## monoclinic ZnCu2GeSeS3 (Cm)
Boltzmann equation in r²SCAN results
fraction of the phonon thermal conductivity carried by interband tunneling at 300 K (r2SCAN BTE): 1.78 %
ratio of maximum to minimum directional lattice thermal conductivity at 300 K from the Boltzmann transport equation with the r2SCAN functional: 1.17
lattice thermal conductivity along the least conductive direction at 300 K (BTE, r2SCAN): 6.72 W m-1 K-1
average frequency-normalised phonon broadening at 300 K at the r2SCAN level: 2.4 %
avg. lattice thermal conductivity (LTC) at 300 K with the r2SCAN meta-GGA: 7.14 W m-1 K-1

## hexagonal InS (P6_3/mmc)
Boltzmann equation in r²SCAN+rVV10 results
fraction of the phonon thermal conductivity carried by interband tunneling at 300 K (r2SCAN BTE): 0.00 %
r2SCAN+rVV10 anisotropy ratio (max/min) of the lattice thermal conductivity at 300 K: 7.1
lattice thermal conductivity along the least conductive direction at 300 K (BTE, r2SCAN): 2.15 W m-1 K-1
mean phonon Γ/ω (r2SCAN+vdW, 300 K): 0.7 %
mean κ_lat at T = 300 K obtained by solving the phonon Boltzmann equation with r2SCAN force constants: 10.93 W m-1 K-1

## BaInGeH (P3m1)
Boltzmann equation in r²SCAN results
fraction of the phonon thermal conductivity carried by interband tunneling at 300 K (r2SCAN BTE): 1.35 %
ratio of maximum to minimum directional lattice thermal conductivity at 300 K from the Boltzmann transport equation with the r2SCAN functional: 1.31
lattice thermal conductivity along the least conductive direction at 300 K (BTE, r2SCAN): 3.85 W m-1 K-1
mean relative phonon linewidth at 300 K (BTE, r2SCAN): 1.30 %
mean κ_lat at T = 300 K obtained by solving the phonon Boltzmann equation with r2SCAN force constants: 4.65 W m-1 K-1

## rhombohedral InZnAsTe (R3m)
Boltzmann equation in r²SCAN+rVV10 results
fraction of the phonon thermal conductivity carried by interband tunneling at 300 K (r2SCAN BTE): 0.57 %
ratio of maximum to minimum directional lattice thermal conductivity at 300 K from the Boltzmann transport equation with the r2SCAN functional: 1.25
lattice thermal conductivity along the least conductive direction at 300 K (BTE, r2SCAN): 10.51 W m-1 K-1
mean relative phonon linewidth at 300 K (BTE, r2SCAN): 1.57 %
isotropically averaged lattice contribution to the thermal conductivity at 300 K (vdW-corrected r2SCAN): 12.3 W m-1 K-1